DFT results

When a gain peak (mostly the antisymmetric stretch of H bonded to two Si) in the infrared difference spectrum (after less before, reacting groups only, field normal to the surface, 20 cm-1 line width) of the step Si2H6(g) → Si2H5* + H* (at the two atoms of one dimer (bare Si and bare Si)) on clean Si(001)-(2×1) surface (2.4 nm² cell) is calculated with r2SCAN+rVV10 (remark: the product may have lower forms), the harmonic wavenumber is 1786 cm-1.